According to HSE06, a Cd monovacancy (V_Cd) in CdTe (in its lowest form at each charge) (remark: not checked against measurements) has a transition level above valence band (0/-2) of 0.55 eV, a pressure coefficient of the transition level's height above the valence band (0/-2) of -71 meV/GPa and a pressure coefficient of the transition level's depth below the conduction band (0/-2) of 157 meV/GPa. According to r2SCAN on HSE06 geometries, Si on As's site next to Zn on Ga's site in zinc-blende GaAs (F-43m) (charge -1, spin 1/2, about C3v symmetry, nucleus: Ga with 1 Si at 2.38 Å and 3 As at 2.46 to 2.49 Å, 2.38 Å from the atom with the most spin, mean of 3 alike) has a net spin on the atom (in its Voronoi cell) of 0.012 electrons. According to LDA, anatase-phase TiO2 in which 2 In and 1 W replace Ti atoms in a cell of 16 formula units (lowest arrangement found, stress-free) (remark: the same calculation in r2SCAN+rVV10 missed its lab check; the rutile cell can't hold a distortion that may lower it; these methods wrongly put other TiO2 phases below rutile) has an energy relative to the rutile phase of 3.0 meV per formula unit. At the r2SCAN+rVV10 level, a single Mn atom adsorbed at a close-packed step of Rh(100) (remark: the program warned about an electronic state; the slab's magnetism may be an artefact) shows an energy at the step's foot relative to the terrace of -0.423 eV. At the PBEsol on HSE06 geometries level, Ga on Si's site next to interstitial K in α-quartz SiO2 (P3221) (charge +1, spin 1/2, about C1 symmetry, nucleus: Si with 4 O at 1.59 to 1.63 Å, 3.89 Å from the atom with the most spin) (remark: HSE06, which gave the structure, may spread the hole too far; the isotropic part lacks core polarization) shows an isotropic ²⁹Si hyperfine coupling a of 4.04 MHz and an axial ²⁹Si hyperfine coupling b (A∥ = a + 2b) of -0.49 MHz. At the PBEsol level, Si diffusion in fcc Cu along the Σ3 (111) symmetric tilt grain boundary with tilt axis [1-10] (remark: the same calculation in r2SCAN missed its lab check) shows an energy of the substitutional Si above the most stable state of Si there of 0.00 eV and an energy of the pair of substitutional Si and a vacancy on Cu sites above the most stable state of Si there of 1.14 eV. According to PBEsol, Sb solute at the Σ5(310)[001] STGB in bcc Mo (one solute atom per 0.78 nm²) (remark: only its sign in r2SCAN was checked against measurements) has a Rice-Wang change in the work of separation per solute atom (negative if embrittling) (solute at its most stable site on either fracture surface) of -2.44 eV. According to HSE06, the Mn-Zn pair (Mn_Ga–Zn_Ga) in GaN (charge 0, spin 3/2, about Cs symmetry, nucleus: Ga with 4 N at 1.94 to 1.98 Å, 3.18 Å from the atom with the most spin, mean of 2 alike) (remark: the isotropic part lacks core polarization) has an isotropic ⁶⁹Ga hyperfine coupling a of 12.3 MHz and an axial ⁶⁹Ga hyperfine coupling b (A∥ = a + 2b) of 0.73 MHz. According to r2SCAN+rVV10, a slab model of the tetragonal Hf0.5Zr0.5O2 (101) surface (P42/nmc, free-standing, 6 cation layers) (indexed on a 3.6 × 3.6 × 5.2 Å cell, Hf and Zr in alternate planes, 1×2 cell, bare, doped with 2 Y for Hf and 1 O vacancy per 90 Å² cell, dopants in the second cation layer at the face with the lower vacuum level before doping) (remark: not checked against measurements) has a mean change on doping in the bond vectors of cation layer 1 (counted from the face with the higher vacuum level before doping) of 0.02 Å, a mean change on doping in the bond vectors of cation layer 2 (counted from the face with the higher vacuum level before doping) of 0.03 Å, a mean change on doping in the bond vectors of cation layer 3 (counted from the face with the higher vacuum level before doping) of 0.06 Å, a mean change on doping in the bond vectors of cation layer 4 (counted from the face with the higher vacuum level before doping) of 0.12 Å, a mean change on doping in the bond vectors of cation layer 5 (counted from the face with the higher vacuum level before doping) of 0.36 Å and a mean change on doping in the bond vectors of cation layer 6 (counted from the face with the higher vacuum level before doping) of 0.60 Å. According to r2SCAN on r2SCAN+rVV10 geometries, a freestanding (001)-oriented monoclinic HfO2 (P21/c) thin film with a thickness of 6 cation layers (2×1 cell, bare, doped with 1 N for O and 1 F for O per 53 Å² cell, dopants in the outermost cation layer) (remark: not checked against measurements) has a solution energy (taking up HF and NH3 and giving off H2O) of 1.074 eV per N and a change on doping in the vacuum-level step (face near the dopants minus far face) of -0.52 eV. According to r2SCAN, an O atom (neighbours Ga at 1.83 Å (which has 4 O), In at 2.04 Å (5 O), In at 2.12 Å (5 O); 2.56 Å from the defect) at interstitial H (charge -1; as H on metal; nearest metals Ga at 1.7 Å, In at 1.9 Å, Ga at 3.1 Å, Ga at 3.2 Å and In at 3.2 Å) in amorphous In-Ga-O with In:Ga = 1:2 (remark: not checked against measurements; a learned potential made the glass; usually not the lowest form at this charge; includes a lasting rearrangement of the glass; without the cell's charged background, about 0.2 eV higher per unit of positive charge; with the core hole its sign may differ) has an initial-state O 1s binding-energy shift (relative to its element's mean in the defect-free film) of -0.05 eV and an initial-state O 1s binding-energy shift (relative to the same atom without the defect) of -0.42 eV. According to ωB97X-D3(BJ), the gas-phase protolysis NiCp(NO) + CH3OH → Ni(CH3O)(NO) + CpH (remark: spin-contaminated) has a reaction entropy at 298 K and 1 bar of 38.3 J/(mol K) and a zero-point contribution to the reaction enthalpy of -4.5 kJ/mol. According to HISS, a Ge dangling bond back-bonded to three Ge atoms near the HfO2/Ge(001) interface (0.7 Å into the Ge from interface 2, the lower (001) face of Ge against HfO2, total charge 0, reaction: Ge-H + H′2 → Ge-H′ + HH′) (remark: one path at one site in one model; an end point may not be fully relaxed; not checked against measurements) has an energy of the final state relative to the neutral passivated site alone and H2 in the gas of 0.07 eV. At the HSE06 on r2SCAN+rVV10 geometries level, 2H-MoS2:Nb (P63/mmc, [Nb] = 5.8×10²⁰ cm⁻³, 3.12% of Mo sites) (bulk layered crystal, periodic array of neutral dopants, at the undoped r2SCAN+rVV10 lattice, no spin-orbit coupling) (remark: not checked against measurements) shows a number of free holes per dopant of 1 and a calculated band gap of the undoped host of 1.489 eV. At the r2SCAN on r2SCAN+rVV10 geometries level, a free-standing (101) film of 6 cation layers cut from tetragonal (P42/nmc) HfO2 (indexed on a 3.6 × 3.6 × 5.2 Å cell, with 2 H2O taken up on each face, doped with 1 Al for Hf and 1 interstitial H per 45 Å² cell, dopants in the outermost cation layer at the face with the lower vacuum level before doping) (remark: not checked against measurements; the doped film is only metastable; sensitive to the arrangement of H) shows a change on doping in the vacuum-level step (face with the higher vacuum level before doping minus face with the lower vacuum level before doping) of 0.26 eV. At the HSE06 level, B on Si's site next to B on Si's site in 3C-SiC (F-43m) (3C polytype, charge -1, spin 1/2, about Cs symmetry, nucleus: C with 4 Si at 1.88 to 1.90 Å, 2.96 Å from the atom with the most spin, mean of 2 alike) shows an isotropic ¹³C hyperfine coupling a of 15.0 MHz, an axial ¹³C hyperfine coupling b (A∥ = a + 2b) of 3.92 MHz, a net spin on the atom (in its Voronoi cell) of 0.036 electrons, a net s spin on the atom (in its PAW sphere) of 0.003 electrons and a net p spin on the atom (in its PAW sphere) of 0.020 electrons. According to DD-r2SCAN, the Mo-vacancy pair (Mo_In–V_In) in bixbyite In2O3 (#206) (on the In site with 6 O neighbours at a mean 2.19 Å and the In site with 6 O neighbours at a mean 2.19 Å, net spin 1 μB at charge +3 and 0 μB at charge +2) (remark: one charge is never the lowest (negative U); from an extrapolated curve; such barriers missed their lab check, and real ones can be far lower) has a classical capture barrier from the configuration-coordinate curves (electron capture at charge +3) of 0.00 eV. According to LAK ΔSCF on r2SCAN geometries, an N atom (bonded to 5 Ti at 2.07 to 2.14 Å; in the electrode's outer plane) in a stack of amorphous Ta2O5 film with TiN(001) top and bottom electrodes (remark: atoms' shifts narrowly missed their lab check; one small model of the interface) has a core-level N 1s binding energy (from the Fermi level, calibrated to one measured line) of 396.53 eV and a core-level N 1s binding-energy shift (relative to the mean line inside the electrode) of -0.57 eV. At the PBEsol level, the band of the in-plane vibration of H bonded to three Ru (the higher in wavenumber of 2 such; one mode per cell) at the reacting site after the step RuCp2 → C10H9Ru* + H* (RuCp2 dissociates at a C-H bond of a ring) on Ru(0001) surface with a (2×2) overlayer of O in hcp hollows at 0.25 ML coverage (1.0 nm² cell) (remark: not checked against measurements; the product may have lower forms) shows an infrared intensity (per cell, field normal to the surface) of 0.1 km/mol. According to r2SCAN on r2SCAN+rVV10 geometries, a surface Si atom (bonded to 3 N, and to O of the adsorbate; 1.8 Å below the adsorbate-free surface's top heavy atom) beside the adsorbed product of the step NH2* + HCOOH → O2CH* + NH3 on β-Si3N4(10-10) (4.5 NH2/nm², 4.5 NH/nm²) (coverage 0.76 per nm²) (remark: the product may have lower forms) has a Bader charge of Si (ground state) of 3.11 e and a Bader charge of Si (with the core hole, counting its charge) of 3.13 e. According to r2SCAN, a Si vacancy near the interface of HfO2/SiO2 on (001)-oriented Si (4.4 Å into the Si from interface 1, the upper (001) face of Si against SiO2, at a site bonded to 4 Si) (remark: one site in one model; a nearby site is lower; a lower state of another sort isn't counted; the defect moves or rebonds away from this site; a broken-symmetry spin state; the same calculation in HSE06 missed its lab check) has an effective correlation energy U (charge -1) of 0.47 eV. According to ωB97X-D3(BJ), the pre-reaction complex of the gas-phase protolysis MoBr4 + (CH3)2NNH2 → Mo(CH3N(CH3)NH)Br3 + HBr (triplet) has a Mo-Br distance (bond that the reaction breaks) of 2.52 Å, a Mo-Br Mayer bond order (bond that the reaction breaks) of 0.91, a H-N distance (bond that the reaction breaks) of 1.02 Å, a H-N Mayer bond order (bond that the reaction breaks) of 0.91, a Mo-N distance (bond that the reaction forms) of 2.13 Å and a Mo-N Mayer bond order (bond that the reaction forms) of 0.91. At the r2SCAN level, Pt on In's site in InAl3As4 (P-43m) (an ordered alloy) (remark: the spin is unsure) shows a unpaired electrons (charge +2) of 1, a unpaired electrons (charge -2) of 1, a unpaired electrons (charge -3) of 0.0, a local moment on the Pt atom (charge +2, in its PAW sphere) of 0.25 μB and a local moment on the Pt atom (charge -2, in its PAW sphere) of 0.38 μB. According to r2SCAN, bulk InP (F-43m) in which Hg substitutes for 6.25% of the In (N_Hg = 1.2×10²¹ cm⁻³) (periodic array of neutral dopants, at the undoped r2SCAN+rVV10 lattice, no spin-orbit coupling) (remark: not checked against measurements) has a band velocity relative to the undoped band's (corrected for the array's band folding, at the Fermi surface) of 1.01, a spectral weight kept by the unfolded band (at the Fermi surface) of 76 %, a share of the band on Hg (at the Fermi surface) of 7.5 % and a share of the band on the replaced atom before doping (at the Fermi surface) of 1.7 %. According to RPBE//rev-vdW-DF2, the reaction Ir(C2H4)(Cp)* → Ir(C2H4)* + (Cp)* on Ir(100) (remark: this method puts whole depositions too far uphill; an adsorbate's ring lies on the surface, and has nearly left its metal) has a reaction energy (each species adsorbed separately) of -0.89 eV. According to PBE0-D3(BJ)/SMD//B3LYP-D4, the aqueous oxidation of the Si-Si bond of SiF3-SiH2BH3⁻ (a cluster model of boron-doped silicon) by HO2⁻ (3 further explicit waters, etchant at 1 mol/L, multistep oxidation) (remark: this method missed its lab check; no saddle was found, so a constrained structure stands in for it; continuum solvation is poor at so high a charge) has a Gibbs energy of the first transition state relative to the separated reactants (Si-O forms, 25 °C) of 30.2 kJ/mol. According to optB86b-vdW on r2SCAN geometries, Sb migration by the vacancy mechanism in TaN (P-6m2) (on Ta's site, paired with a vacancy of Ta) (remark: not checked against measurements) has a solute-vacancy binding energy (positive if they attract) of 0.53 eV. According to r2SCAN on HSE06 geometries, the Ga-Ga pair (Ga_Sn–Ga_Sn) in rutile SnO2 (#136) (charge -1, spin 1/2, about Cs symmetry, nucleus: Sn with 6 O at 2.06 to 2.08 Å, 4.68 Å from the atom with the most spin) (remark: the isotropic part lacks core polarization) has an isotropic ¹¹⁹Sn hyperfine coupling a of 26.2 MHz and an axial ¹¹⁹Sn hyperfine coupling b (A∥ = a + 2b) of 0.59 MHz. At the r2SCAN level, N substituting for O near the SiO2/GaN interfaces on both polar faces (2.0 Å into the amorphous SiO2 from interface 2, the N face, (000-1), of GaN against SiO2, at a site bonded to 1 Ga + 1 Si) (remark: one site in one model; shallow levels aren't counted) shows a stable charge with the Fermi level at the VBM of GaN of 2 e and a stable charge with the Fermi level at the CBM of GaN of -1 e. According to r2SCAN, AlAs (#216) (under a constant hydrostatic tension of 2 GPa, in tension along [111], other stresses relaxed, stress and strain counted from the hydrostatic state) has a transverse strain (along [1-10], at 1% tensile strain) of -0.2 %, a transverse strain (along [1-10], at 2.5% tensile strain) of -0.4 %, a transverse strain (along [1-10], at 5% tensile strain) of -0.7 %, a transverse strain (along [1-10], at 7.5% tensile strain) of -1.0 %, a transverse strain (along [1-10], at 10% tensile strain) of -1.2 % and a transverse strain (along [1-10], at 12.5% tensile strain) of -1.3 %. At the PBEsol ΔSCF on r2SCAN geometries level, the Cl-Mg pair (Cl_O–Mg_Al) in α-Al2O3 (#167) (charge 0, atom: Al with 5 O at 1.78 to 2.01 Å and 1 Cl at 2.12 Å, 2.1 Å from the defect) (remark: such values missed their lab check, which had only other elements) shows a core-level Al 2p binding-energy shift (relative to the perfect crystal) of 0.06 eV. At the HSE06 ΔSCF on r2SCAN+rVV10 geometries level, an F atom (in F4W; bonded to W, and to Zn of the surface) of the adsorbed product of the step WF5* → WF4* + F* (earlier: WF6 dissociates at its bond to F) on clean (10-10) surface of wurtzite ZnO (coverage 0.75 per nm²) (remark: not checked against measurements; the product may have lower forms; less sure, as electrons probably drifted into a level that the hole pulls down) shows a core-level F 1s binding-energy shift (relative to F bonded to W in gaseous WF6) of -3.18 eV.